Computed values

[PBE] NaCl-type InTe, (001) surface plane, 18.9 Å film: surface formation energy = 0.2 J/m^2
[PET-OMAD-S (machine-learned potential)] InI in Cmcm, (001) surface plane, 9.4 Å film: surface formation energy = 0.2 J/m^2
[SevenNet-0 (machine-learned potential)] Co2ZrSi2 in I4/mmm, (100) surface plane, 3.7 Å film: surface formation energy = 2.1 J/m^2
[PET-MAD-S 1.6+D3(BJ) (machine-learned potential)] wurtzite BeSe, (11-20) surface plane, 11.0 Å film: surface formation energy = 0.7 J/m^2
[PET-OMAD-S (machine-learned potential)] TaNbC2 in P-6m2, (11-20) surface, 7.4 Å film: surface formation energy = 2.3 J/m^2
[r2SCAN+D4] Al2O3 in R-3, (11-20) surface plane, 7.2 Å film (remark: doubtful: it includes the strain energy of another functional's geometry): surface formation energy = 2.1 J/m^2; vs measured: Al2O3 (phase not stated): mean surface energy = 0.905 J/m² (face)
[PBE] ilmenite-type MgTiO3, (0001) surface plane, 18.5 Å film (remark: doubtful: it includes the strain energy of another functional's geometry): surface formation energy = 1.1 J/m^2
[LDA] NbPSe in Immm, (001) surface plane, 6.2 Å film (remark: doubtful: it includes the strain energy of another functional's geometry): surface formation energy = 1.4 J/m^2
[SCAN] TaV in Cmmm, (100) surface, 9.6 Å film (remark: doubtful: it includes the strain energy of another functional's geometry): surface formation energy = 2.5 J/m^2
[PBEsol] GaAl2P3 in P3m1, (11-20) surface plane, 7.7 Å film: surface formation energy = 0.9 J/m^2
[PBEsol] GeSc2Te4 in I-4m2, (100) surface plane, 8.9 Å film (remark: doubtful: it includes the strain energy of another functional's geometry): surface formation energy = 0.4 J/m^2
[r2SCAN+rVV10] TiMoC in P3m1, (11-20) surface plane, 4.5 Å film (remark: doubtful: it includes the strain energy of another functional's geometry): surface formation energy = 3.4 J/m^2
[LAK] ZrO2 in P42/nmc, (100) surface plane, 10.8 Å film (remark: doubtful: it includes the strain energy of another functional's geometry): surface formation energy = 1.3 J/m^2; vs measured: ZrO2 (tetragonal, P42/nmc): mean surface energy = 0.9 J/m² (powder, nanostructure, surface enthalpy, nanocrystalline, area from XRD crystallite size, oxide melt solution calorimetry)
[PBE] BaNi2As2 in C2/m, (001) surface plane, 4.0 Å film: surface formation energy = 0.6 J/m^2
[bond-order (force field)] wurtzite ZnTe in P63mc, (10-10) surface, 15.1 Å film: surface formation energy = 0.6 J/m^2; vs measured: ZnTe (F-43m): surface energy = 0.56 J/m² ((110) face, fracture energy, fracture experiments)
[PET-OMat-S (machine-learned potential)] ordered ZnS0.2Se0.8 in R3m, (11-20) surface plane, 8.0 Å film: surface formation energy = 0.3 J/m^2